DFT results

Crystal & Symmetry & System & Theory & Remark & Result \\
\hline
interstitial H in amorphous In-Ga-Zn oxide (In:Ga:Zn = 2:1:1) & - & 171-atom sample no. 8 & HISS + transition-state theory with r2SCAN prefactors & a learned potential made the glass; the activation energy is too high, to judge by measurements & Arrhenius activation energy of the defect diffusivity (q = +1, 100–400 °C) 1.61 eV; base-10 logarithm of the diffusivity prefactor D$_{0}$ in cm²/s in the +1 charge state, 100–400 °C -2.2 \\
amorphous SiO2 with 4.1 OH per nm² & - & reaction O-H* + Ru(tmm)(CO)3 → O-Ru(CO)3(tmm·H)* (Ru(tmm)(CO)3 = tricarbonyl(trimethylenemethane)ruthenium) at a full inhibitor layer of (tert-butyl)(dimethylamino)dimethylsilane (bound by SiMe2(tBu)(NMe2) + H* → SiC6H15* + C2H7N; 2.1 per nm²), less one molecule per cell,, 1.45 nm² cell, gas at 10 Pa & transition-state theory on HSE06-D3(BJ)//r2SCAN+rVV10 & not checked against measurements; from a constrained structure, not a true saddle; one patch of a glass that a learned potential made; the slab has a lower form; with estimated vibrations & Arrhenius activation energy at 250 °C, relative to the adsorbed state 1.20 eV; log10 of the surface reaction rate constant relative to the adsorbed state, k in s⁻¹, T = 250 °C 0.4; log k$_{b}$ (base 10, backward reaction, s⁻¹) at 250 °C 4.2; log10(r$_{fwd}$ / s⁻¹) per site at 250 °C, reverse reaction neglected -7.5 \\
calcium- and vanadium-codoped wurtzite AlN, with 33.3% and 16.7% of cation sites occupied, respectively & - & relaxed lattice parameters and positions (zero stress), one Al$_{24}$Ca$_{16}$V$_{8}$N$_{48}$ SQS, no configurational averaging & DFT (LDA) & - & longitudinal acoustic velocity along c (open circuit) 7.62 km/s \\
4H-SiC & - & copper dopant on a silicon site, 4H polytype, charge -2, spin 1/2, on the hexagonal site of Si, about Cs symmetry, nucleus: Si with 4 C at 1.81 to 1.91 Å, 3.06 Å from the atom with the most spin, mean of 2 alike & DFT-HSE06 & the isotropic part lacks core polarization & ²⁹Si isotropic hyperfine coupling constant -10.2 MHz; b(²⁹Si) (A∥ = a + 2b) -0.78 MHz \\
(Gd, Ta)-codoped t-Hf$_{0.5}$Zr$_{0.5}$O$_{2}$ (P42/nmc) with dopants on 3.12% and 3.12% of cation sites, respectively & - & relaxed lattice parameters and positions (zero stress), one Hf$_{15}$Zr$_{15}$GdTaO$_{64}$ SQS, no configurational averaging & HSE06 on r2SCAN+rVV10 geometries & not checked against measurements; 4f levels left out & top of the occupied states relative to that of the polar Pca2_1 phase, anion-aligned -0.16 eV; ΔE$_{CBM}$ vs polar Pca21 phase (anion alignment) 0.10 eV \\
tricarbonyl(2,3-dimethylbutadiene)ruthenium adsorbed on amorphous Si2N2O with 1.7 NH2, 3.4 OH and 3.4 NH per nm² & - & molecular adsorption, coverage 0.85 nm⁻² & HSE06-D3//r2SCAN+rVV10 & not checked against measurements; one small patch, and a learned potential made the glass; the surface is metastable, as it has a lower form & energy of adsorption, negative when adsorption is favorable -0.88 eV \\
H-covered Si(001)-2×1, with its top three layers of Ge & - & reaction H* + H* → H2(g) (recombinative desorption) at neighbouring atoms of two dimers in one row (Ge-H and Ge-H), 2.36 nm² surface cell & RPBE//r2SCAN+rVV10 & not checked against measurements & ΔE$_{rxn}$ (separated products) 1.09 eV; surface reaction energy excluding product desorption 1.38 eV; product desorption energy -0.29 eV \\
Σ51 (551)[1-10] symmetric tilt grain boundary in bcc W & - & - & DFT-r2SCAN & not checked against measurements; may depend on the cell's size & work of separation relative to the crystal's relaxed free surfaces 5.10 J/m² \\
gaseous CH3NCNCH3 & - & 10 Pa in N$_{2}$ diluent (100 Pa) & unimolecular rate theory on PBE0-D3(BJ) & the same calculation in ωB97M-V missed its lab check on main-group rates; faster routes may be missing & log k upper limit (base 10, k in s⁻¹) for total one-step unimolecular decomposition at 100 °C -22.6; log k upper limit (base 10, k in s⁻¹) for total one-step unimolecular decomposition at 200 °C -14.0; log k upper limit (base 10, k in s⁻¹) for total one-step unimolecular decomposition at 300 °C -8.3; log k upper limit (base 10, k in s⁻¹) for total one-step unimolecular decomposition at 400 °C -4.4; lower-limit temperature for total one-step unimolecular decomposition at 0.01 s⁻¹ 485 °C \\
(001) surface of hydroxylated monoclinic HfO$_{2}$, 7.6 bridging OH groups per nm², following adsorption of 7.6 HF per nm² & - & 1.05 nm² surface cell & r2SCAN+rVV10 & a rebuilt layer, which a real surface needn't reach; from a provisional projection & back-bond strength as mean ICOHP before modification, O–Hf bonds that stay intact at surface O bonding to 1 added H -5.84 eV; mean ICOHP of the intact O–Hf back bonds after modification, for surface O bonded to 1 added H -3.68 eV \\
the gas-phase reaction Si(CH3)3(N(CH3)2) + SiH(OSiH3)3 → Si(CH3)3(Si(OSiH3)3) + HN(CH3)2 & - & second reactant: a molecular model of a hydride; surface modeled: silica & transition-state theory with Eckart tunneling on PW6B95-D3(BJ)//ωB97X-D3(BJ) & not checked against measurements & log₁₀[k$_{∞}$(100 °C)/(cm³ molec⁻¹ s⁻¹)] -42.2; log₁₀[k$_{∞}$(200 °C)/(cm³ molec⁻¹ s⁻¹)] -36.7; log₁₀[k$_{∞}$(300 °C)/(cm³ molec⁻¹ s⁻¹)] -33.1; log₁₀[k$_{∞}$(400 °C)/(cm³ molec⁻¹ s⁻¹)] -30.6 \\
Ir & #225 & freestanding nanowire (growth direction [110], diameter 1.69 nm), temperature 300 K, axial current flow, 43 atoms in the 1D unit cell & PBEsol + non-self-consistent spin-orbit coupling on rescaled r2SCAN geometries & not checked against measurements; the k-mesh may miscount a channel & conductance in the ballistic limit 37.5 G₀; area-normalized ballistic conductance 1.30 ×10¹⁵ S/m²; ratio of ballistic conductance per cross-sectional area to that of the bulk 0.669; fraction of bulk conductivity at the same constant scattering time 0.386 \\